DFT results

compound & space group & theory & result \\
\hline
TaFe3Ir4Sb4 & P-43m & r2SCAN meta-GGA & volume per atom 19.1 A^3/atom \\
CuHgO$_2$ & I4$_1$/a & r²SCAN+U & volume per atom 12.8 A^3/atom \\
Th$_4$Ir$_7$Cu & R$\bar{3}$m & r2SCAN meta-GGA & crystal density 17.41 g cm⁻³; decomposition energy ΔE$_d$ (compound minus competing phases) 23 meV atom⁻¹; E$_{coh}$ 7.27 eV per atom; total DOS at the Fermi energy 0.74 per eV per atom \\
RuNbO$_5$ & C2 & r²SCAN+rVV10 & net magnetization 0.00 μB/atom \\
MnTiTe$_2$ & P$\bar{3}$m1 & r2SCAN meta-GGA & net magnetization 0.00 μB/atom \\
TaRhCu & Cmcm & r2SCAN meta-GGA & bulk modulus B 222 GPa \\
Zn$_{11}$P$_6$S$_2$ & I$\bar{4}$3m & HSE06 hybrid DFT & computed E$_g$^dir 1.58 eV \\
Zn$_3$Al$_2$SiO$_8$ & C2/m & r2SCAN meta-GGA & ΔH$_f$ -2.51 eV per atom \\
Sr3Tm2Si5 & P21/m & r2SCAN meta-GGA & ΔH$_f$ -0.58 eV per atom \\
BaGa2TiO6 & R3m & r2SCAN meta-GGA & ΔH$_f$ -2.73 eV per atom \\
Rb2HgP & P63/mmc & r²SCAN+rVV10 & crystal density 4.81 g cm⁻³; decomposition energy ΔE$_d$ (compound minus competing phases) 42 meV atom⁻¹; E$_{coh}$ 1.87 eV per atom \\
Ca$_8$As$_5$S & I$\bar{4}$ & r²SCAN+rVV10 & crystal density 3.50 g cm⁻³; decomposition energy ΔE$_d$ (compound minus competing phases) 28 meV atom⁻¹; E$_{coh}$ 4.09 eV per atom; total DOS at the Fermi energy 0.47 per eV per atom \\